When L12 TiAl3 in Pm-3m (-0.75% biaxial strain in the (001) plane) is calculated with DFT (r2SCAN), the reflectance at 589 nm is 48.64 %, the refractive index at 589 nm is 3.421, the extinction coefficient at 589 nm is 2.664, the refractive index at 193 nm is 1.184 and the extinction coefficient at 193 nm is 3.365. When Ti2Ru2In in P4/mbm (at the lattice parameters of Ti2Ni2In) is calculated with DFT (r2SCAN), the reflectance at 589 nm is 63.22 %, the extinction coefficient at 589 nm is 4.140 and the refractive index at 193 nm is 1.072.